DFT results

With DFT-PBEsol, we obtain for ordered NbW₀.₈Mo₀.₂ [P4/mmm] a wavenumber of the lowest-lying optical phonon at the Brillouin zone centre (negative if imaginary) of 47.22 cm⁻¹. With EAM (force field), we obtain for TaTiPt₁₀ [C2/m] a wavenumber of the lowest-lying optical phonon at the Brillouin zone centre (negative if imaginary) of 43.66 cm⁻¹. Calculations on SrLiSeF [P4/nmm] with DFT-PBEsol yield a wavenumber of the lowest-lying optical phonon at the Brillouin zone centre (negative if imaginary) of 85.60 cm⁻¹, a relative permittivity ε_r (electronic contribution, averaged over directions) of 4.218, a zero-frequency electronic refractive index (directional average) of 2.054 and an optical birefringence (extraordinary minus ordinary) of -0.137. With DFT-r2SCAN, we obtain for CuZnInSe₃ [Cm] a wavenumber of the lowest-lying optical phonon at the Brillouin zone centre (negative if imaginary) of 53.14 cm⁻¹. Calculations on La₄BiSbSe₂ [P2/m] with SevenNet-l3i5 (machine-learned potential) yield a wavenumber of the lowest-lying optical phonon at the Brillouin zone centre (negative if imaginary) of 46.71 cm⁻¹. Calculations on YCuAlGa [Cmc2₁] with DFT-PBEsol yield a wavenumber of the lowest-lying optical phonon at the Brillouin zone centre (negative if imaginary) of 94.66 cm⁻¹. With PET-OMat-S (machine-learned potential), we obtain for Ca₂Ni₄AgP₃ [P4̄m2] a wavenumber of the lowest-lying optical phonon at the Brillouin zone centre (negative if imaginary) of 55.67 cm⁻¹. Calculations on CsNa₂P [Fm3̄m] with DFT-r2SCAN yield a wavenumber of the lowest-lying optical phonon at the Brillouin zone centre (negative if imaginary) of 88.95 cm⁻¹. Calculations on ScY₂GaN₄ [Cmmm] with SevenNet-l3i5 (machine-learned potential) yield a wavenumber of the lowest-lying optical phonon at the Brillouin zone centre (negative if imaginary) of -113.2 cm⁻¹. With PET-OMat-S (machine-learned potential), we obtain for Mo₄Pd₄AgAu₃ [C2] a wavenumber of the lowest-lying optical phonon at the Brillouin zone centre (negative if imaginary) of -165.6 cm⁻¹. With rVV10, we obtain for C₆H₁₂As₂O₈ [P1̄] a wavenumber of the lowest-lying optical phonon at the Brillouin zone centre (negative if imaginary) of 48.31 cm⁻¹. Calculations on ordered In₀.₅Ga₀.₅As [P3m1] with DFT-r2SCAN yield a wavenumber of the lowest-lying optical phonon at the Brillouin zone centre (negative if imaginary) of 46.19 cm⁻¹. Calculations on ZrPt₅Ag₂ [I4/mmm] with EAM (force field) yield a wavenumber of the lowest-lying optical phonon at the Brillouin zone centre (negative if imaginary) of 53.58 cm⁻¹. Calculations on CoPtNi₅ [R3m] with EAM (force field) yield a wavenumber of the lowest-lying optical phonon at the Brillouin zone centre (negative if imaginary) of 47.11 cm⁻¹. With DFT-PBEsol, we obtain for NbAu₇ [Fm3̄m] a wavenumber of the lowest-lying optical phonon at the Brillouin zone centre (negative if imaginary) of 50.47 cm⁻¹. Calculations on AuInS₂ [Pna2₁] with PET-OMat-S (machine-learned potential) yield a wavenumber of the lowest-lying optical phonon at the Brillouin zone centre (negative if imaginary) of 33.59 cm⁻¹. With MACE-MPA-0 (machine-learned potential), we obtain for Fe₆PtNi [Fm3̄m] a wavenumber of the lowest-lying optical phonon at the Brillouin zone centre (negative if imaginary) of 97.96 cm⁻¹. With HSEsol, we obtain for Mg2HfAl [P4/mmm] a wavenumber of the lowest-lying optical phonon at the Brillouin zone centre (negative if imaginary) of 187.3 cm⁻¹. Calculations on Au₂WS₄ [I4̄2m] with rev-vdW-DF2 yield a wavenumber of the lowest-lying optical phonon at the Brillouin zone centre (negative if imaginary) of 34.34 cm⁻¹. Calculations on MgAuSb [F-43m] with PET-OMAD-S (machine-learned potential) yield a wavenumber of the lowest-lying optical phonon at the Brillouin zone centre (negative if imaginary) of 119.9 cm⁻¹. With PET-OMat-S+D3(BJ) (machine-learned potential), we obtain for Au₂HgSiS₂Se₂ [Fmm2] a wavenumber of the lowest-lying optical phonon at the Brillouin zone centre (negative if imaginary) of -34.70 cm⁻¹. With DFT-HSE06, we obtain for GaAl₄N₂As₃ [I4̄m2] a wavenumber of the lowest-lying optical phonon at the Brillouin zone centre (negative if imaginary) of 69.66 cm⁻¹. With MACE-MPA-0 (machine-learned potential), we obtain for Sr₂Al₃GaSe₈ [Pm] a wavenumber of the lowest-lying optical phonon at the Brillouin zone centre (negative if imaginary) of 42.22 cm⁻¹. Calculations on BaPtGe₂ [R3̄m] with MACE-MPA-0 (machine-learned potential) yield a wavenumber of the lowest-lying optical phonon at the Brillouin zone centre (negative if imaginary) of 74.77 cm⁻¹. Calculations on C₁₃H₁₂N₂O₂ [P1̄] (under an applied pressure of 2 GPa) with r2SCAN+D3(BJ) yield a wavenumber of the lowest-lying optical phonon at the Brillouin zone centre (negative if imaginary) of 63.34 cm⁻¹. Calculations on CaGe₂Te₃ [Immm] with DFT-PBEsol yield a wavenumber of the lowest-lying optical phonon at the Brillouin zone centre (negative if imaginary) of -71.23 cm⁻¹. Calculations on C₄H₃BrN₂ [P2₁/c] with HSE06+D3(BJ) yield a wavenumber of the lowest-lying optical phonon at the Brillouin zone centre (negative if imaginary) of 23.62 cm⁻¹. With DFT-PBEsol, we obtain for ScSb [P4/mmm] a wavenumber of the lowest-lying optical phonon at the Brillouin zone centre (negative if imaginary) of 117.1 cm⁻¹. With GFN1-xTB (tight binding), we obtain for TaPt7 [Fm-3m] a wavenumber of the lowest-lying optical phonon at the Brillouin zone centre (negative if imaginary) of -50.54 cm⁻¹. Calculations on LaAg₂SbO₂Se₂ [P4mm] with SevenNet-0 (machine-learned potential) yield a wavenumber of the lowest-lying optical phonon at the Brillouin zone centre (negative if imaginary) of -64.69 cm⁻¹. With MACE-MPA-0+D3(BJ) (machine-learned potential), we obtain for C₁₀H₂₀N₆NiO₈S₂ [P1̄] (under an applied pressure of 2 GPa) a wavenumber of the lowest-lying optical phonon at the Brillouin zone centre (negative if imaginary) of 69.16 cm⁻¹. Calculations on Ru₂CuAl [P4/mmm] with DFT (LDA) yield a wavenumber of the lowest-lying optical phonon at the Brillouin zone centre (negative if imaginary) of 51.98 cm⁻¹.